an O vacancy near the interface of amorphous SiO2 on amorphous InGaZnO4, 0.1 Å into the amorphous SiO2 from interface 2; r2SCAN meta-GGA (remark: one site in one model; a nearby site is lower; a lower state of another sort isn't counted; the same calculation in HSE06 missed its lab check); transition level above valence band of amorphous InGaZnO4 (+2/0) 1.00 eV